First-principles data

r2SCAN+rVV10 run on TiRuTe (space group F-43m) finished: calculated least direct gap = 1.72 eV